According to PBEsol + Boltzmann transport, SiO2-capped fcc Ir(100) with a thin, melt-quenched cap (38×10¹⁸ atoms/m² layer, arithmetic mean of 2 samples, lateral supercell area 118 Å²) (remark: the same calculation in r2SCAN missed its lab check; a learned potential made the layer) has a diffuseness 1 - p of electron scattering (share of drift momentum lost, 0 if specular) of 0.721 and an added resistivity times thickness per surface of a thick film of 5.30 μΩ cm nm.

According to PBEsol + Boltzmann transport, a single Cl adatom per surface supercell on the Al-terminated (100) face of CsCl-structured NiAl (in-plane cell area 131 Å²) (remark: the same calculation in r2SCAN missed its lab check on pure metals) has a diffuseness 1 - p of electron scattering (share of drift momentum lost, 0 if specular) of 0.057, an added resistivity times thickness per surface of a thick film of 0.65 μΩ cm nm, a diffuse-scattering cross-section per defect of 4.4 Å² and a rise in resistivity times thickness over the clean surface's, scaled to one defect per nm² of 0.51 μΩ cm nm.